First-principles data

compound, space group, case, theory, remark, result, lab value
Ni2PdCu2, I4/mmm, -, r²SCAN, -, heat of formation 0.0 eV per atom, -
BaGdO, P4/nmm, -, r²SCAN, the magnetic order is undecided, magnetic moment 0.1 μB per atom, -
Al1 Bi1 O3, "P212121, No. 19", spin-unpolarized, r²SCAN, -, heat of formation -2.2 eV per atom, -
PbZr3O2, P-4m2, -, r2SCAN+rVV10, the magnetic order is undecided, magnetic moment 0.0 μB per atom, -
Co8(AsPO7)(P2O7)3, P1, -, r2SCAN+U, -, mass loss as O2 in the first decomposition step 1.3 %, -
As3 Mn3 Mo1, "C2/m, No. 12", -, r2SCAN+rVV10, -, magnetic moment 0.0 μB per atom, -
MgMoTeO6, P21212, -, r2SCAN+rVV10, -, shear elastic modulus 37 GPa; Young's modulus E 94 GPa, -
B2 Sc2 Sn1, "P-6m2, No. 187", spin-unpolarized, r²SCAN, -, heat of formation -0.8 eV per atom, -
Sb1 Ti1 V1, "Pnma, No. 62", -, r²SCAN, -, volume 18 Å³ per atom, -
technetium(VI) oxide, "P6/mmm, No. 191", -, PBEsol+DMFT at 600 K, -, "proportion of states on the magnetic ions at the poorer edge of the DMFT band gap, defined as 0 if the gap is absent or set by a broad band 0.00 %", -
As4 Bi1 Cd4 Tl1, "P2/m, No. 10", -, r²SCAN, -, incompressibility 51 GPa, -
ScAl4Bi4, Pm, -, r2SCAN+rVV10, -, volume 25 Å³ per atom, -
NaCuMnGeO4, I-4, -, r2SCAN+U, -, volume 13 Å³ per atom, -
TiRu3O6, P-1, -, r2SCAN+U, -, magnetic moment 0.0 μB per atom, -
In5 Pd7, "C2/m, No. 12", -, r²SCAN, -, shear elastic modulus 27 GPa; Young's modulus E 77 GPa, -
Ag1 As1 Mo1 S1, "R3m, No. 160", -, AFQMC on cohesion (against r2SCAN+rVV10), -, AFQMC correction to the cohesive energy 0.13 eV per atom, -
B6 Fe1 W2, "P63/mmc, No. 194", -, r²SCAN, -, volume 9 Å³ per atom, -
Au1 Bi1 In2, "P-3m1, No. 164", -, r2SCAN+rVV10, -, heat of formation -0.2 eV per atom, -
C1 Mn1 Zr3, "P4/nmm, No. 129", -, r²SCAN, -, magnetic moment 0.0 μB per atom, -
baria, "Amm2, No. 38", -, r²SCAN, -, heat of formation -2.5 eV per atom, BaO (Fm-3m): formation enthalpy = -133.4 kcal/mol (heat of oxidation per mole of metal)
B1 Mn3 Si1 (11-20), "P-6m2, No. 187", -, r²SCAN, -, work function 4.3 eV, -
Co1 Nb2 Pd9, "I4/mmm, No. 139", "double counting: fixed, bands: r2scan, kelvin: 600", r2SCAN+DMFT at 600 K with a fixed double counting, -, "proportion of states on the magnetic ions at the poorer edge of the DMFT band gap, defined as 0 if the gap is absent or set by a broad band 0.00 %", -
Al1 Mn2 Ru2 (105), "I4/mmm, No. 139", -, r²SCAN, -, surface energy γ 2.2 J m⁻², -
Cu2 Pd1 Sb2, "P21/m, No. 11", -, r2SCAN+rVV10, -, volume 19 Å³ per atom, -
ZrMn2Pd3, P-3m1, -, r²SCAN, -, D_calc 9.11 g/cm³; E_hull (compound itself excluded from the hull) 67 meV/atom; E_coh 4.60 eV per atom; density of states at the Fermi level 0.30 per eV per atom, -
Mn3 O4 Sr1, "Pmmm, No. 47", -, r2SCAN+U, -, heat of formation -2.2 eV per atom, -
ZrTi2Mn3, R3m, -, r²SCAN, -, heat of formation -0.1 eV per atom, -
Fe2 Pt4 Re1 W1, "P4/mmm, No. 123", -, r²SCAN, -, D_calc 18.28 g/cm³; E_hull (compound itself excluded from the hull) 179 meV/atom; E_coh 6.09 eV per atom; density of states at the Fermi level 0.61 per eV per atom, -
Co1 Ru3 Y2, "R-3m, No. 166", -, r²SCAN, -, D_calc 8.72 g/cm³; E_hull (compound itself excluded from the hull) 12 meV/atom; E_coh 5.57 eV per atom; density of states at the Fermi level 0.66 per eV per atom, -
trirutile-type nickel tantalate, -, -, r2SCAN+U, -, shear elastic modulus 95 GPa; Young's modulus E 249 GPa, -
Al1 La1, "Cmcm, No. 63", -, r²SCAN, the magnetic order is undecided, largest atomic magnetic moment 0.04 μ_B; saturation magnetic polarisation J_s 0.03 T; absolute value of the spin polarization at E_F 44 %, -
Ca2RuIn, P4/mmm, -, r²SCAN, -, heat of formation 0.0 eV per atom, -